| Crystal | Case | Theory | ⟨Z*⟩ of Hf [e] | ⟨Z*⟩ of O [e] | ⟨Z*⟩ of C [e] |
|---|---|---|---|---|---|
| anion-doped polar o-HfO2 with 1.56% of the anion sites occupied by C and 1.56% of the O sites vacant as charge compensation | relaxed lattice, Hf32CO62 simulation cell | r2SCAN+rVV10 | 5.18 | -2.62 | -3.35 |